Mg4PdSn in I422, no. 97 was studied in PBEsol, where its bulk modulus B equals 59 GPa.

RuPb2 in I4/mcm, no. 140 was studied in SevenNet-l3i5 (machine-learned potential), where its bulk modulus B equals 84 GPa.

Within PET-MAD-S 1.6+D3(BJ) (machine-learned potential), HfTiSi2C4 in P3m1, no. 156 (remark: doubtful: the cell is unstable against strain in DFT) is found to have a bulk modulus B of 175 GPa.

YTiB4 in P6/mmm, no. 191 was studied in PET-OMat-S (machine-learned potential), where its bulk modulus B equals 191 GPa.

Within PET-OMat-S (machine-learned potential), Cs2SrRuO6 in Fm-3m, no. 225 is found to have a bulk modulus B of 69 GPa.

Within PET-OMat-S (machine-learned potential), HfPdPb in F-43m is found to have a bulk modulus B of 107 GPa.

Within PBEsol, CaSn2S3 in I4/mmm, no. 139 is found to have a bulk modulus B of 61 GPa.

Within PET-MAD-S 1.6 (machine-learned potential), BaAlGa2Si in I4mm is found to have a bulk modulus B of 55 GPa.

ZrNb3Al2C2 in P3m1, no. 156 was studied in PBEsol, where its bulk modulus B equals 171 GPa.

BaScAl in P4/nmm was studied in SevenNet-l3i5 (machine-learned potential) (remark: doubtful: it relaxed to a cell whose proportions differ from the given one's by over 8%), where its bulk modulus B equals 27 GPa.

Within MACE-MPA-0 (machine-learned potential), IrPt3Sn8 in Pm-3m, no. 221 is found to have a bulk modulus B of 86 GPa.

Within PBEsol, WMo2Pt in P4/mmm, no. 123 is found to have a bulk modulus B of 301 GPa.

CdScAu2Si2 in P-6m2 was studied in PET-OMAD-S (machine-learned potential), where its bulk modulus B equals 107 GPa.

Ta3Ti3Ge2Si in P-62m, no. 189 was studied in PBEsol, where its bulk modulus B equals 186 GPa.

ScCuZnAl in F-43m, no. 216 was studied in PBEsol, where its bulk modulus B equals 107 GPa.

Within SevenNet-l3i5 (machine-learned potential), CoPtSi2 in Pmn21 is found to have a bulk modulus B of 166 GPa.